Calculated properties

Task: estimate the WC result for the (1 1 0) surface of Heusler YPd2Sn (9.5 Å film).
Answer: average DOS within approximately ±0.2 eV of the Fermi level 0.641 states/eV per atom

Q: What does DFT-r2SCAN give for AsTe2 (space group P-3m1)?
A: The average DOS within approximately ±0.2 eV of the Fermi level is 0.663 states/eV per atom.

Task: estimate the HSE06+D3(BJ) result for a sheet of Sn2Se3 (space group P-3m1) (2 layers).
Answer: average DOS within approximately ±0.2 eV of the Fermi level 0.317 states/eV per atom

Task: estimate the PBEsol+SOC result for HfNbMnCo (space group F-43m).
Answer: average DOS within approximately ±0.2 eV of the Fermi level 0.632 states/eV per atom, largest local spin magnetic moment μ_spin 0.955 μ_B and maximum on-site orbital magnetic moment (absolute value) 0.061 μ_B

Q: What does DFT-PBEsol give for the (0 0 1) surface of MoCo3 (space group Pmmn) (8.8 Å film)?
A: The average DOS within approximately ±0.2 eV of the Fermi level is 1.115 states/eV per atom, the spin polarization near the Fermi level is -33.87 % and the largest local spin magnetic moment μ_spin is 1.321 μ_B.

Task: estimate the DFT-PBEsol result for TiVMoCo (space group P4mm).
Answer: average DOS within approximately ±0.2 eV of the Fermi level 0.952 states/eV per atom and average vF 2.213 10⁵ m/s

Q: What does DFT-PBEsol give for the (010) surface of NbWMo4 (space group Cmm2) (4.5 Å film)?
A: The average DOS within approximately ±0.2 eV of the Fermi level is 1.035 states/eV per atom.

Q: What does BEEF-vdW give for MgCe (space group Pm-3m)?
A: The average DOS within approximately ±0.2 eV of the Fermi level is 3.778 states/eV per atom and the average vF is 0.878 10⁵ m/s.

Task: estimate the DFT (LDA) result for a (001) surface slab of HfTaSi (about 7 Å thick (on the ordered crystal's own axes), with Nb for the outermost Hf).
Answer: average DOS within approximately ±0.2 eV of the Fermi level 0.597 states/eV per atom

Task: estimate the DFT-PBEsol result for the (1 0 0) surface of Pd8AgZn2 (space group C2/m) (6.5 Å film) (remark: doubtful: the average over energy may be far from the value at the Fermi level itself, and can even change the other way).
Answer: average DOS within approximately ±0.2 eV of the Fermi level 0.978 states/eV per atom

Q: What does r2SCAN+SOC give for the (1 0 0) surface of MgPtIn (space group I4mm) (5.2 Å film)?
A: The average DOS within approximately ±0.2 eV of the Fermi level is 0.395 states/eV per atom.

Q: What does r2SCAN+SOC give for the (10-10) surface of Hf3C2N (space group P-3m1) (8.4 Å film)?
A: The average DOS within approximately ±0.2 eV of the Fermi level is 0.507 states/eV per atom.

Task: estimate the DFT-PBEsol result for the (0 1 0) surface of Zr2IrZn (space group P2_1/m) (6.5 Å film).
Answer: average DOS within approximately ±0.2 eV of the Fermi level 0.786 states/eV per atom

Q: What does DFT-r2SCAN give for a (010) film of V4Ni2P3 (about 10 Å thick ({10-10} on the underlying hexagonal axes), with Nb for the outermost V)?
A: The average DOS within approximately ±0.2 eV of the Fermi level is 0.685 states/eV per atom.

Task: estimate the DFT-HSE06 result for the (1 1 0) surface of Y3ScIr4 (space group P4/mmm) (11.6 Å film) (remark: doubtful).
Answer: average DOS within approximately ±0.2 eV of the Fermi level 0.666 states/eV per atom

Q: What does DFT-PBEsol give for the (1 0 0) surface of Ag8In2Sn (space group C2/m) (14.3 Å film) (remark: doubtful)?
A: The average DOS within approximately ±0.2 eV of the Fermi level is 0.346 states/eV per atom.